First-principles data

DFT (r2SCAN) predicts that CaCu₂F₁₁ (calcium copper fluoride) [I4/mcm, no. 140] (remark: has imaginary modes) has a most imaginary phonon frequency of -233 cm-1.